Simulation summary

Q: What does DFT-PBEsol give for randomly placed Ir vacancies in IrSi (Pnma) (3.0 per 100 lattice sites, or 6% of the Ir sites)?
A: The shortest distance from Ir to the nearest Ir is 2.78 Å, the shortest distance from Ir to the nearest Si is 2.32 Å and the shortest distance from Si to the nearest Si is 2.39 Å.